| compound | symmetry | theory | speed of sound (shear waves, polycrystal) [km s⁻¹] | θ_D from elastic constants [K] |
|---|---|---|---|---|
| copper nickel oxide (Cu3NiO4) | Fmmm | MACE-MPA-0 (machine-learned potential) | 2.307 | 348.6 |
| BaPb4Te4S | Immm | PET-OMat-S (machine-learned potential) | 1.467 | 149.2 |
| Cd4SeTe2S | Pm | DFT (r2SCAN) | 1.650 | 175.9 |
| Zn4SeSTe2 | I-4 | PET-MAD-S 1.6+D3(BJ) (machine-learned potential) | 2.248 | 258.6 |